The (221) surface of Mn3Co in Cmcm was studied in r²SCAN, where its E_surf equals 1.98 J m-2. the (01-12) K2Na4PI3 surface in P-3m1, trigonal was studied in r²SCAN, where its E_surf equals 0.16 J m-2. the (201) W2CoB2 surface in P4/mbm, tetragonal (no spin) was studied in r²SCAN, where its E_surf equals 3.05 J m-2. Within r²SCAN, the (01-12) MoFe3Al6Si2 surface in R-3m, rhombohedral is found to have an E_surf of 1.57 J m-2. Within r²SCAN, the (111) surface of B4C in Cmc21 (remark: may be polar) is found to have an E_surf of 3.61 J m-2. The (230) surface of BeInAlSiN4 in Pc was studied in r²SCAN (remark: may be polar), where its E_surf equals 1.98 J m-2. Within r²SCAN, the (110) Sc3CoC4 surface in Immm, orthorhombic is found to have an E_surf of 1.88 J m-2. Within r²SCAN, the (112) Mn4Pd3Zn surface in Pmmm, orthorhombic is found to have an E_surf of 1.46 J m-2.